DFT results

1. MgRh4B4 (P4_2/nmc): r²SCAN electric field gradient Vzz at B -0.48 ×10²¹ V/m², B quadrupolar asymmetry parameter ηQ 0.81, size of the B NMR quadrupolar coupling CQ 0.468 MHz, max. NQR freq. (B) 0.258 MHz